{"compound": "amorphous indium-gallium oxide (1:2 In:Ga)", "system": "O atom (neighbours Ga at 1.80 Å (which has 4 O), Ga at 1.98 Å (5 O), In at 2.29 Å (6 O); 2.59 Å from the defect) at an O vacancy holding one H (charge +1; as H on metal; the missing O was bonded to 1 In and 3 Ga; nearest metals Ga at 1.9 Å, Ga at 1.9 Å, Ga at 2.4 Å, In at 2.7 Å and Ga at 3.2 Å)", "method": "LAK on r²SCAN geometries", "remark": "such values missed their lab check; a learned potential made the glass", "C_Q(¹⁷O) [MHz]": -3.75, "EFG asymmetry parameter η": 0.59}
{"compound": "amorphous In-Ga-Zn oxide (In:Ga:Zn = 2:1:2)", "system": "O atom (bonded to 2 In and 1 Ga at 1.86 to 2.17 Å), defect-free, quenched sample 5", "method": "r2SCAN", "remark": "such values missed their lab check; a learned potential made the glass", "C_Q(¹⁷O) [MHz]": 5.27, "EFG asymmetry parameter η": 0.56}
{"compound": "amorphous indium-zinc oxide (2:1 In:Zn)", "system": "O atom (bonded to 2 In and 2 Zn; 3.80 Å from the defect) at an O vacancy (charge +2; the missing O was bonded to 3 In and 1 Zn; nearest metals In at 2.3 Å, Zn at 2.4 Å, In at 2.7 Å, In at 2.8 Å and In at 3.0 Å)", "method": "LAK on r²SCAN geometries", "remark": "such values missed their lab check; a learned potential made the glass; includes a lasting rearrangement of the glass", "C_Q(¹⁷O) [MHz]": 2.51}
{"compound": "amorphous In-Ga oxide (In:Ga = 3:1)", "system": "O atom (bonded to 3 In and 1 Ga; 3.08 Å from the defect) at an O vacancy holding two H (charge 0; as two H on metals; the missing O was bonded to 3 In and 1 Ga; nearest metals Ga at 2.1 Å, In at 2.2 Å, In at 2.2 Å, In at 2.3 Å and In at 3.6 Å)", "method": "r2SCAN", "remark": "such values missed their lab check; a learned potential made the glass", "C_Q(¹⁷O) [MHz]": 2.67, "EFG asymmetry parameter η": 0.52}
{"compound": "amorphous mixed oxide of indium, gallium and zinc in the atomic proportions 3:1:1", "system": "O atom (bonded to 4 In at 2.12 to 2.31 Å), sample 7, generated by quenching, no defect introduced", "method": "r2SCAN", "remark": "such values missed their lab check; a learned potential made the glass", "C_Q(¹⁷O) [MHz]": 3.11, "EFG asymmetry parameter η": 0.49}
{"compound": "amorphous Ga-Zn oxide (Ga:Zn = 2:1)", "system": "O atom (bonded to 3 Ga; 2.97 Å from the defect) at interstitial H (charge +1; as a hydroxyl; nearest metals Ga at 2.4 Å, Zn at 2.4 Å, Ga at 2.6 Å, Ga at 3.1 Å and Ga at 3.3 Å)", "method": "LAK on r²SCAN geometries", "remark": "such values missed their lab check; a learned potential made the glass", "C_Q(¹⁷O) [MHz]": 6.47}
{"compound": "amorphous mixed oxide of indium, gallium and zinc in the atomic proportions 2:1:3", "system": "O atom (bonded to 2 In and 2 Zn at 1.97 to 2.19 Å), sample 6, generated by quenching, no defect introduced", "method": "HSE06 on r²SCAN geometries", "remark": "such values missed their lab check; a learned potential made the glass", "C_Q(¹⁷O) [MHz]": 3.92}
{"compound": "amorphous In-Ga-Zn oxide (In:Ga:Zn = 1:4:1)", "system": "O atom (bonded to 1 Ga and 2 Zn; 2.63 Å from the defect) at an O vacancy with one H 2.0 Å away (charge -1; as H on metal; the missing O was bonded to 1 In and 2 Ga; the metals nearest to the vacant site are Ga at 1.5 Å, In at 1.6 Å, Ga at 2.3 Å, Ga at 3.3 Å and Zn at 3.6 Å)", "method": "HSE06 on r²SCAN geometries", "remark": "such values missed their lab check; a learned potential made the glass; metals trap two of the electrons, and in HSE06 such forms are almost never as stable as charge +1", "C_Q(¹⁷O) [MHz]": 6.01}
{"compound": "amorphous In-Ga-Zn oxide (In:Ga:Zn = 3:2:1)", "system": "O atom (bonded to 2 In and 1 Ga; 3.43 Å from the defect) at an O vacancy holding one H (charge -1; as H on metal; the missing O was bonded to 2 In and 1 Ga; nearest metals Ga at 1.9 Å, In at 2.3 Å, In at 2.3 Å, In at 3.3 Å and In at 3.5 Å)", "method": "LAK on r²SCAN geometries", "remark": "such values missed their lab check; a learned potential made the glass; it may ionize in a larger cell; metals trap two of the electrons, and in HSE06 such forms are almost never as stable as charge +1", "C_Q(¹⁷O) [MHz]": 4.44}
{"compound": "amorphous Ga-Zn oxide (Ga:Zn = 1:1)", "system": "O atom (bonded to 2 Ga and 1 Zn; 4.00 Å from the defect) at an O vacancy holding one H (charge +1; as H on metal; the missing O was bonded to 1 Ga and 3 Zn; nearest metals Zn at 2.0 Å, Zn at 2.0 Å, Ga at 2.1 Å, Zn at 2.1 Å and Ga at 3.2 Å)", "method": "r2SCAN", "remark": "such values missed their lab check; a learned potential made the glass", "C_Q(¹⁷O) [MHz]": 6.09, "EFG asymmetry parameter η": 0.42}
{"compound": "amorphous indium-gallium oxide (1:5 In:Ga)", "system": "O atom (bonded to 3 Ga; 2.68 Å from the defect) at an O vacancy (charge +2; the missing O was bonded to 4 Ga; nearest metals Ga at 2.2 Å, Ga at 2.3 Å, Ga at 3.1 Å, Ga at 3.1 Å and Ga at 3.1 Å)", "method": "LAK on r²SCAN geometries", "remark": "such values missed their lab check; a learned potential made the glass; includes a lasting rearrangement of the glass", "C_Q(¹⁷O) [MHz]": 5.33}
{"compound": "amorphous indium-zinc oxide (1:2 In:Zn)", "system": "O atom (neighbours Zn at 1.93 Å (which has 4 O), In at 2.06 Å (5 O), In at 2.14 Å (6 O); 3.21 Å from the defect) at an O vacancy holding one H (charge +1; as H on metal; the missing O was bonded to 3 Zn; nearest metals Zn at 1.7 Å, Zn at 1.8 Å, Zn at 2.7 Å, Zn at 2.9 Å and Zn at 3.2 Å)", "method": "r2SCAN", "remark": "such values missed their lab check; a learned potential made the glass", "C_Q(¹⁷O) [MHz]": 3.37, "EFG asymmetry parameter η": 0.56}